DFT results

Compound  Case  Method  Remark  Result
hydroxylated m-ZrO2(-111) at a bridging OH coverage of 4.5 nm⁻²  Co atom (in C12H10Co2O6; bonded to 6 C and Co) of reacted dicobalt hexacarbonyl tert-butylacetylene (rearranged), coverage 0.75 per nm²  r2SCAN on r2SCAN+rVV10 geometries  other products may be lower  Bader charge on Co in the ground state 0.57 e; final-state partial charge on Co from Bader analysis, including the charge of the core hole 0.42 e; extra electrons in the adsorbate's Bader volumes with the core hole relative to the ground state (overestimate of charge transfer) 0.15
Co atom inserted into amorphous Ta2O5  charge +3, mean over cells' lowest sites  r2SCAN  a learned potential made the glass  net Bader charge of Co 1.63 e; net magnetic moment (spin) 3.3 Bohr magnetons
clean Co(0001) surface  surface Co atom (bonded to 9 Co, and to O of the adsorbate; 0.1 Å above the adsorbate-free surface's top heavy atom) beside the adsorbed product of the step OMe* → H2C=O* + H* (earlier: OMe is adsorbed alone), coverage 1.19 per nm²  r2SCAN on r2SCAN+rVV10 geometries  the product may have lower forms  Bader charge on Co in the ground state 0.18 e; final-state partial charge on Co from Bader analysis, including the charge of the core hole 0.05 e; ground-state local spin moment of Co 1.91 Bohr magnetons; Co atomic spin moment (core-hole state) 0.58 Bohr magnetons
interstitial Co atom in amorphous SiOC with 9% C and no H  charge 0, mean over cells' lowest sites  r2SCAN  the glass is a bond-switching model  net Bader charge of Co 0.73 e; net magnetic moment (spin) 2.3 Bohr magnetons